Simulation summary

compound & symmetry & functional & result \\
\hline
tetragonal CsW2Cl7 & I4/mmm, no. 139 & r²SCAN+U+rVV10 & magnetization M 0.0 Bohr magnetons per atom \\
trigonal SrYb2F6 & P-3m1, no. 164 & DFT-PBE & E_form -3.7 eV atom⁻¹ \\
hexagonal La2ZrTe6 & P-62m, no. 189 & DFT-PBE & cell volume per atom 30 Å^3/atom \\
LuSbO4 & I41md & DFT (r2SCAN) & cell volume per atom 13 Å^3/atom \\